{"compound": "atomic N adsorbed on α-cristobalite SiO2(101) with 4.9 single silanols per nm²", "system": "coverage 0.61 per nm²", "method": "r2SCAN+rVV10", "remark": "this method missed its lab check; at best metastable, as a reacted form is lower in r2SCAN+rVV10; a bond of the surface opens", "E_ads (negative for stable adsorption) [eV]": -0.27, "adsorption energy referenced to half a gas-phase N2 molecule [eV]": 4.52}
{"compound": "HfCp2Me2 adsorbed on amorphous Al2O3 with 7.2 OH per nm²", "system": "coverage 0.90 per nm², intact", "method": "r2SCAN+rVV10", "remark": "not checked against measurements; one small patch, and a learned potential made the glass; the surface is metastable, as it has a lower form", "E_ads (negative for stable adsorption) [eV]": -1.02}
{"compound": "HfCp2Me2 adsorbed on Si(100)-(2×1), with one H on each dimer atom", "system": "coverage 0.85 per nm², intact", "method": "r2SCAN+rVV10", "remark": "not checked against measurements", "E_ads (negative for stable adsorption) [eV]": -0.52}
{"compound": "aminated m-HfO2(001) (3.8 bridging NH2, 3.8 bridging OH per nm²) with adsorbed HCl", "system": "coverage 0.95 per nm², intact", "method": "ωB97M-V//r2SCAN+rVV10", "remark": "not checked against measurements; the surface is metastable, as it has a lower form; at best metastable, as a reacted form is lower in r2SCAN+rVV10", "E_ads (negative for stable adsorption) [eV]": -0.26}
{"compound": "RuCpEt(CO)2 adsorbed on Mo(110), with half a layer of O in threefold hollows (2×1)", "system": "coverage 0.89 per nm², intact", "method": "vdW-DF2", "remark": "not checked against measurements", "E_ads (negative for stable adsorption) [eV]": -0.09}